First-principles data

With HSE06, we obtain for CaSbO3 (P2_1/c) a calculated E_g^dir of 3.15 eV, a ρ of 5.25 g/cc and a signed distance to the hull of all other phases (positive above) of 153 meV/atom.